Calculated properties

With r2SCAN, we obtain for AgBiTeO6 (space group P-31c) a mean Bader basin volume V_Bader of Ag of 18.6 Å^3, a mean Bader basin volume V_Bader of Bi of 13.4 Å^3, a mean Bader basin volume V_Bader of Te of 8.9 Å^3 and a mean Bader basin volume V_Bader of O of 14.5 Å^3.
With r²SCAN+U, we obtain for Ba2LaCu3O6 (space group P4/mmm) a mean Bader basin volume V_Bader of Ba of 23.9 Å^3, a mean Bader basin volume V_Bader of La of 17.0 Å^3, a mean Bader basin volume V_Bader of Cu of 14.0 Å^3 and a mean Bader basin volume V_Bader of O of 12.7 Å^3.
With r²SCAN+U, we obtain for MnMoO3(SeO3)·H2O (space group P-1) a mean Bader basin volume V_Bader of Mn of 10.0 Å^3, a mean Bader basin volume V_Bader of Mo of 9.2 Å^3, a mean Bader basin volume V_Bader of H of 1.7 Å^3, a mean Bader basin volume V_Bader of Se of 15.5 Å^3 and a mean Bader basin volume V_Bader of O of 15.0 Å^3.
Calculations on LaSc2Co (space group P4/mmm) with r2SCAN yield a mean Bader basin volume V_Bader of La of 35.2 Å^3, a mean Bader basin volume V_Bader of Sc of 15.0 Å^3 and a mean Bader basin volume V_Bader of Co of 27.0 Å^3.
Calculations on Ti3VZn2 (space group P4/mmm) with r2SCAN yield a mean Bader basin volume V_Bader of Ti of 12.4 Å^3, a mean Bader basin volume V_Bader of V of 18.1 Å^3 and a mean Bader basin volume V_Bader of Zn of 19.0 Å^3.
Calculations on RbPuO(AsO4) (space group C2/c) with r²SCAN+U yield a mean Bader basin volume V_Bader of Rb of 25.0 Å^3, a mean Bader basin volume V_Bader of Pu of 16.8 Å^3, a mean Bader basin volume V_Bader of As of 8.0 Å^3 and a mean Bader basin volume V_Bader of O of 17.0 Å^3.
Calculations on Ca3ZnO4 (space group Pmn21) with r2SCAN yield a mean Bader basin volume V_Bader of Ca of 12.7 Å^3, a mean Bader basin volume V_Bader of Zn of 11.6 Å^3 and a mean Bader basin volume V_Bader of O of 17.7 Å^3.
Calculations on La2Ir3GaGe4 (space group P-4m2) with r2SCAN yield a mean Bader basin volume V_Bader of La of 20.8 Å^3, a mean Bader basin volume V_Bader of Ir of 23.1 Å^3, a mean Bader basin volume V_Bader of Ga of 16.2 Å^3 and a mean Bader basin volume V_Bader of Ge of 16.1 Å^3.